DFT results

Within PBEsol+SOC, InNi5 (P-62m) is found to have a density of states within about 0.2 eV of the Fermi level of 1.384 states/eV per atom, a largest spin moment on one atom of 0.346 μB and a largest orbital moment on one atom, in size of 0.036 μB.

Within rVV10+SOC, AuLaSTe (R-3m) is found to have a density of states within about 0.2 eV of the Fermi level of 0.028 states/eV per atom.

Within r2SCAN, Zn2Nb (I4/mmm) is found to have a density of states within about 0.2 eV of the Fermi level of 0.284 states/eV per atom and a mean Fermi velocity of 7.097 10⁵ m/s.

Ni2Co2GeSi (P4mm) (on the lattice of Pd2Ni2GeSi) was studied in r2SCAN (remark: doubtful: the cells may be in different spin or electronic states, so their differences needn't come from the stated change), where its density of states within about 0.2 eV of the Fermi level equals 0.265 states/eV per atom and its spin polarisation near the Fermi level equals -11.76 %.

Within r2SCAN+D3(BJ), RhNb (Cmmm) is found to have a density of states within about 0.2 eV of the Fermi level of 0.860 states/eV per atom and a mean Fermi velocity of 4.096 10⁵ m/s.

Within HSE12s+SOC, Ti2Ru3IrAl2 (P4/mmm) is found to have a density of states within about 0.2 eV of the Fermi level of 0.218 states/eV per atom.

AlMgIr2 (P4/mmm) was studied in PBEsol+SOC, where its density of states within about 0.2 eV of the Fermi level equals 0.407 states/eV per atom.

A15 IrV3 (Pm-3n) (+2.4% biaxial strain in the (111) plane) was studied in WC, where its density of states within about 0.2 eV of the Fermi level equals 0.711 states/eV per atom.